Computed values

formula; space group; case; functional; remark; directionally averaged hole effective mass (harmonic mean) [m_0]
cubic calcium metagermanate perovskite; -; -; PBEsol; doubtful; 0.904
trigonal CdHgC2N4; P-3m1; 3 + 3 superlattice; HSE06; -; 1.492
trigonal SnSeS; P3m1; 2 + 2 superlattice; r²SCAN+D3(BJ); -; 0.937
hexagonal CaMgSbH; P-6m2; -; TM; doubtful; 0.315
monoclinic Cs2LaScCd2S6; C2/m; 1 + 1 superlattice; AM05; -; 1.222
monoclinic CaMgNbN3 (calcium magnesium niobium nitride); C2; -; PBEsol; -; 0.594
orthorhombic BaSrSn2N4 (barium strontium tin nitride); P222_1; 2 + 2 superlattice; PBEsol; -; 0.957
monoclinic SrAgBiS3 (strontium silver bismuth sulfide); P2_1/m; -; PBEsol; doubtful; 1.293
triclinic CaMgGeSiN4; P1; 2 + 2 superlattice; optPBE-vdW; -; 1.499
HfAuIn; F-43m; -; HLE16; -; 0.721
Fe4Ti2SiGe; P4/mmm; 3 + 3 superlattice; PBEsol; doubtful: the gap is so narrow that the bands may be inverted; 0.301
tetragonal BaMgSbH; P4/nmm; -; r2SCAN; -; 0.440
cubic NaCaSb (sodium calcium antimonide); F-43m; -; HSE06; doubtful; 1.512